Relaxed structures from a DFT study of Cu(P(CH3)3)Cp adsorbed on Al-terminated θ-CuAl2(001) precovered with 15.9 Al per nm²

They can include metastable forms and reference structures, such as a clean host or a free molecule. Learned potentials proposed many of the starting structures, and made any amorphous part.

A slab (Al109C8Cu31H14P), relaxed in rev-vdW-DF2 with the first 60 atoms held:
163
Lattice="13.5152 0 0 0 13.5152 0 0 0 30" pbc="T T F"
Al 2.275 0.068 6
Al 5.474 0.428 6
Al 13.447 2.275 6
Al 3.131 2.635 6
Al 7.681 2.771 6
Al 10.88 3.131 6
Al 5.338 4.978 6
Al 8.537 5.338 6
Al 13.087 5.474 6
Al 2.771 5.834 6
Al 10.744 7.681 6
Al 0.428 8.041 6
Al 4.978 8.177 6
Al 8.177 8.537 6
Al 2.635 10.384 6
Al 5.834 10.744 6
Al 10.384 10.88 6
Al 0.068 11.24 6
Al 8.041 13.087 6
Al 11.24 13.447 6
Cu 0 0 7.218
Cu 9.461 1.352 7.218
Cu 5.406 2.703 7.218
Cu 1.352 4.055 7.218
Cu 10.812 5.406 7.218
Cu 6.758 6.758 7.218
Cu 2.703 8.109 7.218
Cu 12.164 9.461 7.218
Cu 8.109 10.812 7.218
Cu 4.055 12.164 7.218
Al 3.987 0.924 8.435
Al 7.186 1.284 8.435
Al 11.736 1.419 8.435
Al 1.419 1.779 8.435
Al 9.393 3.627 8.435
Al 12.591 3.987 8.435
Al 3.627 4.122 8.435
Al 6.826 4.482 8.435
Al 1.284 6.33 8.435
Al 4.482 6.69 8.435
Al 9.033 6.826 8.435
Al 12.232 7.186 8.435
Al 6.69 9.033 8.435
Al 9.889 9.393 8.435
Al 0.924 9.529 8.435
Al 4.122 9.889 8.435
Al 12.096 11.736 8.435
Al 1.779 12.096 8.435
Al 6.33 12.232 8.435
Al 9.529 12.591 8.435
Cu 0 0 9.653
Cu 9.461 1.352 9.653
Cu 5.406 2.703 9.653
Cu 1.352 4.055 9.653
Cu 10.812 5.406 9.653
Cu 6.758 6.758 9.653
Cu 2.703 8.109 9.653
Cu 12.164 9.461 9.653
Cu 8.109 10.812 9.653
Cu 4.055 12.164 9.653
Al 2.299 0.119 10.81
Al 7.681 2.794 10.792
Al 10.922 3.103 10.775
Al 5.333 4.948 10.844
Al 8.529 5.368 10.837
Al 13.061 5.498 10.801
Al 2.764 5.812 10.802
Al 0.397 8.037 10.791
Al 4.983 8.186 10.809
Al 8.214 8.517 10.825
Al 2.684 10.362 10.842
Al 5.832 10.724 10.794
Al 10.372 10.845 10.831
Al 0.132 11.223 10.758
Al 8.013 13.102 10.802
Al 11.234 13.424 10.787
Al 5.426 0.448 10.873
Al 13.501 2.274 10.864
Al 3.114 2.643 10.86
Al 10.739 7.692 10.872
Cu 0.043 0.06 12.114
Cu 9.477 1.32 12.092
Cu 1.293 4.09 12.139
Cu 10.765 5.457 12.12
Cu 6.715 6.713 12.135
Cu 2.689 8.095 12.123
Cu 12.153 9.46 12.135
Cu 8.136 10.837 12.135
Cu 4.056 12.129 12.131
Cu 5.403 2.682 12.157
Al 9.304 3.622 12.936
Al 12.071 11.785 12.929
Al 12.47 3.894 12.997
Al 1.078 6.425 13.024
Al 4.332 6.53 13.011
Al 6.679 9.044 13.011
Al 1.781 12.083 13.016
Al 6.329 12.321 13.01
Al 7.263 1.312 13.118
Al 0.944 9.554 13.058
Al 9.555 12.588 13.14
Al 11.704 1.333 13.173
Al 3.558 3.99 13.194
Al 3.868 0.955 13.295
Al 6.764 4.479 13.284
Al 8.96 6.861 13.3
Al 12.013 7.271 13.331
Al 9.883 9.403 13.338
Al 4.105 9.78 13.282
Al 1.352 1.897 13.388
Al 6.399 6.828 14.739
Al 4.092 12.067 14.691
Al 0.955 4.376 14.85
Al 10.744 5.231 14.762
Al 12.36 9.706 14.812
Al 7.928 10.979 14.774
Al 0.141 13.369 14.763
Al 9.531 1.201 14.945
Al 5.624 2.534 14.87
Al 2.581 7.99 14.856
Al 11.241 12.512 15.307
Al 11.743 2.871 15.42
Al 8.36 3.487 15.4
Al 3.673 5.538 15.436
Al 1.239 10.946 15.377
Al 6.753 13.499 15.424
Al 0.119 6.912 15.549
Al 5.802 9.419 15.493
Al 3.035 2.8 15.61
Al 8.345 8.475 15.563
Al 11.064 7.593 16.118
Al 0.553 2.007 16.249
Al 8.625 5.99 16.267
Al 10.168 10.22 16.274
Al 4.341 0.532 16.364
Al 6.13 4.72 16.362
Al 3.471 10.025 16.386
Al 8.968 12.667 16.712
Cu 2.505 1.469 17.599
Al 1.333 12.825 17.612
H 13.071 10.475 17.969
H 3.276 4.864 18.371
H 11.935 12.882 18.442
C 13.487 11.267 18.589
C 12.884 12.533 18.847
H 5.415 2.961 18.934
H 1.65 4.634 19.054
C 2.722 4.476 19.239
H 1.905 10.385 19.302
C 1.203 11.216 19.304
P 3.054 2.681 19.417
C 0.219 13.249 19.728
C 4.843 2.645 19.82
C 1.35 12.44 20.006
H 0.051 0.749 20.073
H 5.141 1.616 20.068
H 3.029 5.026 20.142
H 2.21 12.716 20.611
H 5.079 3.312 20.663
H 1.206 2.517 21
C 2.291 2.355 21.058
H 2.474 1.319 21.371
H 2.71 3.037 21.813

A slab (Al109C8Cu31H14P), relaxed in rev-vdW-DF2 with the first 60 atoms held:
163
Lattice="13.5152 0 0 0 13.5152 0 0 0 30" pbc="T T F"
Al 2.275 0.068 6
Al 5.474 0.428 6
Al 13.447 2.275 6
Al 3.131 2.635 6
Al 7.681 2.771 6
Al 10.88 3.131 6
Al 5.338 4.978 6
Al 8.537 5.338 6
Al 13.087 5.474 6
Al 2.771 5.834 6
Al 10.744 7.681 6
Al 0.428 8.041 6
Al 4.978 8.177 6
Al 8.177 8.537 6
Al 2.635 10.384 6
Al 5.834 10.744 6
Al 10.384 10.88 6
Al 0.068 11.24 6
Al 8.041 13.087 6
Al 11.24 13.447 6
Cu 0 0 7.218
Cu 9.461 1.352 7.218
Cu 5.406 2.703 7.218
Cu 1.352 4.055 7.218
Cu 10.812 5.406 7.218
Cu 6.758 6.758 7.218
Cu 2.703 8.109 7.218
Cu 12.164 9.461 7.218
Cu 8.109 10.812 7.218
Cu 4.055 12.164 7.218
Al 3.987 0.924 8.435
Al 7.186 1.284 8.435
Al 11.736 1.419 8.435
Al 1.419 1.779 8.435
Al 9.393 3.627 8.435
Al 12.591 3.987 8.435
Al 3.627 4.122 8.435
Al 6.826 4.482 8.435
Al 1.284 6.33 8.435
Al 4.482 6.69 8.435
Al 9.033 6.826 8.435
Al 12.232 7.186 8.435
Al 6.69 9.033 8.435
Al 9.889 9.393 8.435
Al 0.924 9.529 8.435
Al 4.122 9.889 8.435
Al 12.096 11.736 8.435
Al 1.779 12.096 8.435
Al 6.33 12.232 8.435
Al 9.529 12.591 8.435
Cu 0 0 9.653
Cu 9.461 1.352 9.653
Cu 5.406 2.703 9.653
Cu 1.352 4.055 9.653
Cu 10.812 5.406 9.653
Cu 6.758 6.758 9.653
Cu 2.703 8.109 9.653
Cu 12.164 9.461 9.653
Cu 8.109 10.812 9.653
Cu 4.055 12.164 9.653
Al 7.682 2.809 10.763
Al 10.94 3.108 10.778
Al 5.328 4.978 10.841
Al 8.518 5.381 10.832
Al 13.084 5.477 10.794
Al 2.78 5.821 10.803
Al 0.4 8.009 10.792
Al 4.972 8.199 10.809
Al 8.211 8.522 10.824
Al 2.65 10.403 10.82
Al 5.828 10.738 10.787
Al 10.38 10.866 10.805
Al 0.094 11.239 10.768
Al 8.041 13.119 10.81
Al 11.234 13.407 10.787
Al 2.279 0.081 10.852
Al 5.436 0.46 10.857
Al 0.019 2.243 10.868
Al 3.128 2.625 10.862
Al 10.74 7.653 10.881
Cu 9.504 1.337 12.105
Cu 5.397 2.723 12.148
Cu 1.374 4.043 12.121
Cu 10.769 5.4 12.133
Cu 6.709 6.771 12.14
Cu 2.67 8.157 12.126
Cu 12.129 9.368 12.135
Cu 8.149 10.895 12.113
Cu 4.048 12.151 12.141
Cu 0.008 13.478 12.127
Al 9.231 3.635 12.928
Al 0.911 9.695 12.937
Al 11.787 1.446 13.025
Al 12.589 3.964 13.016
Al 1.184 6.375 13.037
Al 4.338 6.605 13.027
Al 6.718 9.107 13.029
Al 12 11.714 12.972
Al 6.378 12.372 12.962
Al 7.277 1.35 13.104
Al 9.809 9.367 13.137
Al 3.882 0.949 13.247
Al 4.154 9.853 13.202
Al 1.365 1.756 13.326
Al 3.584 4.028 13.311
Al 6.736 4.567 13.267
Al 8.969 6.775 13.312
Al 1.824 12.219 13.287
Al 9.505 12.665 13.311
Al 12.102 7.093 13.354
Al 5.562 2.585 14.748
Al 12.135 9.427 14.736
Al 4.342 12.136 14.72
Al 9.748 1.475 14.847
Al 1.198 4.158 14.78
Al 10.753 4.966 14.78
Al 6.428 6.955 14.786
Al 2.476 8.297 14.808
Al 7.945 11.049 14.824
Al 13.276 13.401 14.846
Al 6.644 0.049 15.41
Al 12.217 2.703 15.403
Al 8.19 3.511 15.388
Al 3.429 5.89 15.446
Al 8.6 8.596 15.408
Al 0.894 10.649 15.369
Al 5.767 9.519 15.489
Al 11.101 11.806 15.474
Al 0.444 6.615 15.618
Al 1.125 1.839 16.182
Al 3.429 3.365 16.219
Al 8.685 6.01 16.221
Al 11.388 7.193 16.155
Al 2.136 12.809 16.175
Al 4.282 0.823 16.349
Al 5.976 4.79 16.263
Al 3.402 10.26 16.441
Al 8.99 12.985 16.445
Cu 9.51 7.931 17.53
Al 11.131 9.781 17.502
H 13.079 11.83 17.962
H 5.945 7.859 18.128
H 0.482 9.29 18.195
C 12.633 11.039 18.562
C 13.128 9.705 18.704
H 7.17 10.357 18.738
H 6.497 6.36 18.918
C 6.417 7.45 19.034
P 8.085 8.179 19.24
C 11.489 11.169 19.406
H 10.886 12.068 19.516
C 12.309 9.036 19.648
C 7.649 9.919 19.628
H 5.786 7.682 19.907
H 12.401 7.991 19.933
H 8.549 10.504 19.85
C 11.31 9.936 20.08
H 6.95 9.971 20.477
H 8.644 6.362 20.733
H 10.517 9.719 20.79
C 8.587 7.454 20.852
H 9.579 7.814 21.15
H 7.856 7.694 21.638

A slab (Al109C8Cu31H14P), relaxed in rev-vdW-DF2 with the first 60 atoms held:
163
Lattice="13.5152 0 0 0 13.5152 0 0 0 30" pbc="T T F"
Al 2.275 0.068 6
Al 5.474 0.428 6
Al 13.447 2.275 6
Al 3.131 2.635 6
Al 7.681 2.771 6
Al 10.88 3.131 6
Al 5.338 4.978 6
Al 8.537 5.338 6
Al 13.087 5.474 6
Al 2.771 5.834 6
Al 10.744 7.681 6
Al 0.428 8.041 6
Al 4.978 8.177 6
Al 8.177 8.537 6
Al 2.635 10.384 6
Al 5.834 10.744 6
Al 10.384 10.88 6
Al 0.068 11.24 6
Al 8.041 13.087 6
Al 11.24 13.447 6
Cu 0 0 7.218
Cu 9.461 1.352 7.218
Cu 5.406 2.703 7.218
Cu 1.352 4.055 7.218
Cu 10.812 5.406 7.218
Cu 6.758 6.758 7.218
Cu 2.703 8.109 7.218
Cu 12.164 9.461 7.218
Cu 8.109 10.812 7.218
Cu 4.055 12.164 7.218
Al 3.987 0.924 8.435
Al 7.186 1.284 8.435
Al 11.736 1.419 8.435
Al 1.419 1.779 8.435
Al 9.393 3.627 8.435
Al 12.591 3.987 8.435
Al 3.627 4.122 8.435
Al 6.826 4.482 8.435
Al 1.284 6.33 8.435
Al 4.482 6.69 8.435
Al 9.033 6.826 8.435
Al 12.232 7.186 8.435
Al 6.69 9.033 8.435
Al 9.889 9.393 8.435
Al 0.924 9.529 8.435
Al 4.122 9.889 8.435
Al 12.096 11.736 8.435
Al 1.779 12.096 8.435
Al 6.33 12.232 8.435
Al 9.529 12.591 8.435
Cu 0 0 9.653
Cu 9.461 1.352 9.653
Cu 5.406 2.703 9.653
Cu 1.352 4.055 9.653
Cu 10.812 5.406 9.653
Cu 6.758 6.758 9.653
Cu 2.703 8.109 9.653
Cu 12.164 9.461 9.653
Cu 8.109 10.812 9.653
Cu 4.055 12.164 9.653
Al 2.296 0.099 10.832
Al 5.476 0.435 10.806
Al 7.685 2.793 10.784
Al 10.937 3.113 10.78
Al 5.328 4.953 10.834
Al 8.522 5.366 10.846
Al 13.065 5.496 10.785
Al 2.771 5.822 10.784
Al 0.39 8.055 10.787
Al 4.97 8.191 10.814
Al 2.663 10.386 10.842
Al 5.83 10.712 10.798
Al 10.364 10.83 10.848
Al 0.12 11.235 10.768
Al 8.078 13.092 10.813
Al 11.237 13.398 10.78
Al 0.001 2.279 10.864
Al 3.129 2.653 10.869
Al 10.721 7.684 10.863
Al 8.197 8.515 10.852
Cu 0.044 0.044 12.107
Cu 9.509 1.289 12.105
Cu 1.369 4.105 12.148
Cu 10.76 5.417 12.119
Cu 6.7 6.71 12.142
Cu 2.652 8.142 12.123
Cu 12.131 9.431 12.128
Cu 4.089 12.111 12.117
Cu 5.397 2.682 12.151
Cu 8.124 10.822 12.152
Al 9.29 3.609 12.931
Al 12.063 11.767 12.928
Al 6.402 12.427 12.93
Al 11.746 1.45 13.049
Al 1.035 6.461 12.981
Al 4.3 6.551 12.964
Al 12.561 3.985 13.051
Al 6.636 9.032 13.059
Al 0.919 9.694 13.05
Al 3.91 0.882 13.157
Al 7.328 1.398 13.159
Al 1.85 12.192 13.182
Al 1.437 1.888 13.313
Al 6.751 4.465 13.271
Al 8.95 6.811 13.332
Al 11.963 7.223 13.315
Al 9.826 9.364 13.334
Al 4.053 9.843 13.296
Al 9.522 12.56 13.289
Al 3.616 3.978 13.354
Al 13.47 0.081 14.718
Al 6.346 6.786 14.733
Al 5.505 2.469 14.814
Al 1.244 4.428 14.772
Al 10.735 5.131 14.791
Al 2.462 8.086 14.783
Al 12.258 9.578 14.772
Al 7.79 10.918 14.785
Al 4.487 12.102 14.768
Al 9.685 1.224 14.956
Al 8.242 3.384 15.349
Al 6.7 0.043 15.403
Al 11.896 2.774 15.409
Al 11.381 12.252 15.412
Al 2.557 0.2 15.507
Al 3.715 5.86 15.475
Al 0.06 6.83 15.52
Al 0.867 11.058 15.469
Al 8.229 8.42 15.606
Al 5.66 9.328 15.592
Al 0.829 2.236 16.149
Al 10.99 7.5 16.108
Al 8.586 5.905 16.245
Al 3.279 10.22 16.191
Al 3.416 3.332 16.285
Al 6.059 4.659 16.323
Al 10.077 10.116 16.279
Al 8.975 12.637 16.514
Al 5.021 1.077 17.394
Cu 2.619 1.433 17.578
H 7.609 1.744 18.056
H 13.008 13.301 18.084
C 6.731 1.609 18.688
H 1.727 11.655 18.697
H 12.749 1.324 18.941
H 6.646 12.877 18.933
C 13.203 0.326 19.023
C 6.227 0.34 19.168
H 6.152 3.7 19.219
P 1.499 0.479 19.273
C 6.018 2.63 19.37
C 1.958 12.248 19.595
H 3.035 12.168 19.785
H 12.74 13.295 19.86
C 5.232 0.626 20.134
C 5.105 2.025 20.252
H 1.396 11.844 20.451
H 4.66 13.394 20.68
C 1.575 1.25 20.937
H 1.26 2.3 20.864
H 4.396 2.559 20.88
H 2.604 1.222 21.315
H 0.914 0.719 21.638

A slab (Al109C8Cu31H14P), relaxed in rev-vdW-DF2 with the first 60 atoms held:
163
Lattice="13.5152 0 0 0 13.5152 0 0 0 30" pbc="T T F"
Al 2.275 0.068 6
Al 5.474 0.428 6
Al 13.447 2.275 6
Al 3.131 2.635 6
Al 7.681 2.771 6
Al 10.88 3.131 6
Al 5.338 4.978 6
Al 8.537 5.338 6
Al 13.087 5.474 6
Al 2.771 5.834 6
Al 10.744 7.681 6
Al 0.428 8.041 6
Al 4.978 8.177 6
Al 8.177 8.537 6
Al 2.635 10.384 6
Al 5.834 10.744 6
Al 10.384 10.88 6
Al 0.068 11.24 6
Al 8.041 13.087 6
Al 11.24 13.447 6
Cu 0 0 7.218
Cu 9.461 1.352 7.218
Cu 5.406 2.703 7.218
Cu 1.352 4.055 7.218
Cu 10.812 5.406 7.218
Cu 6.758 6.758 7.218
Cu 2.703 8.109 7.218
Cu 12.164 9.461 7.218
Cu 8.109 10.812 7.218
Cu 4.055 12.164 7.218
Al 3.987 0.924 8.435
Al 7.186 1.284 8.435
Al 11.736 1.419 8.435
Al 1.419 1.779 8.435
Al 9.393 3.627 8.435
Al 12.591 3.987 8.435
Al 3.627 4.122 8.435
Al 6.826 4.482 8.435
Al 1.284 6.33 8.435
Al 4.482 6.69 8.435
Al 9.033 6.826 8.435
Al 12.232 7.186 8.435
Al 6.69 9.033 8.435
Al 9.889 9.393 8.435
Al 0.924 9.529 8.435
Al 4.122 9.889 8.435
Al 12.096 11.736 8.435
Al 1.779 12.096 8.435
Al 6.33 12.232 8.435
Al 9.529 12.591 8.435
Cu 0 0 9.653
Cu 9.461 1.352 9.653
Cu 5.406 2.703 9.653
Cu 1.352 4.055 9.653
Cu 10.812 5.406 9.653
Cu 6.758 6.758 9.653
Cu 2.703 8.109 9.653
Cu 12.164 9.461 9.653
Cu 8.109 10.812 9.653
Cu 4.055 12.164 9.653
Al 5.451 0.454 10.836
Al 7.707 2.816 10.771
Al 10.939 3.1 10.765
Al 5.305 4.977 10.809
Al 8.547 5.38 10.847
Al 13.078 5.489 10.805
Al 2.746 5.824 10.8
Al 0.389 8.027 10.805
Al 4.974 8.198 10.801
Al 8.203 8.519 10.84
Al 2.66 10.391 10.825
Al 5.831 10.723 10.81
Al 10.368 10.837 10.848
Al 0.12 11.244 10.755
Al 8.053 13.098 10.802
Al 11.241 13.391 10.78
Al 2.298 0.081 10.859
Al 0.011 2.251 10.865
Al 3.124 2.636 10.861
Al 10.721 7.675 10.864
Cu 0.068 0.014 12.143
Cu 9.509 1.282 12.086
Cu 5.399 2.743 12.132
Cu 1.341 4.066 12.146
Cu 10.782 5.413 12.112
Cu 6.709 6.732 12.137
Cu 2.641 8.139 12.133
Cu 12.119 9.415 12.134
Cu 8.128 10.844 12.149
Cu 4.066 12.117 12.157
Al 12.08 11.756 12.944
Al 6.402 12.43 12.945
Al 9.41 3.558 12.993
Al 12.546 3.92 13.006
Al 4.308 6.567 12.958
Al 0.923 9.731 12.963
Al 7.316 1.403 13.11
Al 11.742 1.375 13.064
Al 6.924 4.493 13.121
Al 1.132 6.396 13.062
Al 6.693 9.023 13.069
Al 3.983 0.925 13.221
Al 4.117 9.785 13.228
Al 1.503 1.815 13.265
Al 3.542 4.019 13.317
Al 8.98 6.778 13.344
Al 12.046 7.176 13.29
Al 9.79 9.345 13.302
Al 1.869 12.233 13.322
Al 9.547 12.572 13.273
Al 5.597 2.754 14.691
Al 12.173 9.53 14.735
Al 4.422 12.026 14.73
Al 0.003 0.078 14.845
Al 1.129 4.26 14.848
Al 10.803 5.117 14.809
Al 6.327 6.729 14.757
Al 7.794 10.944 14.807
Al 2.382 8.214 14.859
Al 9.684 1.24 14.986
Al 6.875 0.084 15.389
Al 12.008 2.726 15.354
Al 8.22 3.414 15.366
Al 3.627 5.901 15.443
Al 0.851 10.745 15.436
Al 11.367 12.255 15.409
Al 0.069 6.756 15.548
Al 5.639 9.336 15.538
Al 8.222 8.411 15.55
Al 4.452 0.823 15.943
Al 3.423 3.379 16.245
Al 8.624 5.913 16.241
Al 11.008 7.47 16.16
Al 10.059 10.091 16.3
Al 2.234 12.849 16.295
Al 0.933 2.053 16.416
Al 3.322 10.213 16.426
Al 6.047 4.719 16.524
Al 9.021 12.629 16.613
Cu 2.993 1.32 17.766
H 12.996 4.402 17.88
H 5.841 12.4 18.068
H 6.603 1.709 18.404
C 0.249 3.804 18.372
H 12.85 1.76 18.463
C 0.231 2.383 18.503
C 1.432 4.295 18.937
H 1.757 5.335 18.926
H 4.557 11.708 19.09
C 5.35 12.469 19.05
C 1.44 2.01 19.227
P 4.615 0.617 19.266
C 6.092 1.697 19.379
C 2.151 3.211 19.484
H 5.786 2.727 19.615
H 1.538 1.071 19.772
H 6.092 12.272 19.839
H 3.1 3.296 20.012
H 6.789 1.332 20.149
C 4.051 0.524 21.016
H 3.251 13.289 21.1
H 3.655 1.492 21.349
H 4.884 0.23 21.671
